Calculated properties

[PBEsol] α-cristobalite SiO₂(101) with a single-silanol density of 4.9 nm⁻², band of the umbrella of CH3 bonded to C (mixed with the wag of CH2 bonded to C and N; 3 modes per cell) at the reacting site after the step O-SiMe3* + SiH2(NEt2)2 → O-SiH2(NEt2)* + SiMe3(NEt2) (earlier: SiMe3(NMe2) binds at O-H and loses NMe2 as HNMe2), simulation cell of 1.6 nm² (remark: such values missed their lab check in r2SCAN+rVV10; the product may have lower forms): harmonic band position averaged over modes with intensities as weights = 1349 cm⁻¹